First-principles data

crystal & case & functional & remark & bond length C-N [Å] & height above the adsorbate-free surface's top heavy atom [Å] \\
\hline
α-cristobalite SiO$_2$(101) slab terminated by 2.4 Me3SiO and 2.4 OH groups per nm² of surface & C atom (in a molecule with no bond to the surface; bonded to 2 N) of intact adsorbed 1,3-dimethylimidazol-2-ylidene, adsorbed at a surface density of 0.61 × 10¹⁴ per cm² & r²SCAN+rVV10 & one of several forms of this termination & 1.35 & -1.1 \\